Within r2SCAN meta-GGA, gallium on the silicon site (site 4 of 5) in Ge7Si5 [P3m1] (1/15 substitution) is found to have an energy of substitution of 0.2 eV.
Within DFT-LDA, bromine on the sulfur site in MoSSe [R3m] (1 in every 12, with -3% equibiaxial strain parallel to (0001) in the ordered crystal's frame) (remark: doubtful: it includes the strain energy of another functional's geometry) is found to have an energy of substitution of 1.5 eV.
Within revTPSS, lead on the scandium site in a sheet of ScSbTe3 (1/4 substitution) (remark: doubtful: it includes the strain energy of another functional's geometry) is found to have an energy of substitution of 2.9 eV.
Arsenic on the carbon site in Pb2CSe2 [I-4m2] (1/5 substitution) was studied in SevenNet-0 (machine-learned potential) (remark: doubtful: it includes the strain energy of another functional's geometry), where its energy of substitution equals -3.0 eV.
Ba substituting for Sr in SrSi2 [P4132] (1 in 16) was studied in optB88-vdW (remark: doubtful: it includes the strain energy of another functional's geometry), where its energy of substitution equals 0.0 eV.
Within PET-MAD-S 1.6 (machine-learned potential), sulfur on the nitrogen site in Ga2NAs [R3m] (1/7 substitution) is found to have an energy of substitution of -1.5 eV.
Tungsten on the hafnium site in HfZrC [Pmn2_1] (1/8 substitution) was studied in optB86b-vdW (remark: doubtful: it includes the strain energy of another functional's geometry), where its energy of substitution equals 0.8 eV.
Within PET-MAD-S 1.6 (machine-learned potential), indium on the silicon site (next to 6 Cu and 3 Sc) in ScCuSi [P-62m] (1/9 substitution) is found to have an energy of substitution of 0.9 eV.
Phosphorus on the tellurium site (site 4 of 5) in Y2Te5 [P2_1/m] (1/20 substitution) was studied in DFT-LDA (remark: doubtful: it includes the strain energy of another functional's geometry), where its energy of substitution equals 1.8 eV.
Aluminum on the gallium site in InGa [Pm-3m] (1/16 substitution) was studied in DFT (PBEsol), where its energy of substitution equals 0.3 eV.
Arsenic on the sulfur site in AgInSSe [R3m] (1/7 substitution) was studied in DFT (PBEsol), where its energy of substitution equals 1.2 eV.
Within RPBE, nitrogen on the oxygen site (next to 1 Al, 1 Cd and 2 In) in CdInAlO4 [Imma] (1/16 substitution) (remark: doubtful: it includes the strain energy of another functional's geometry) is found to have an energy of substitution of 4.7 eV.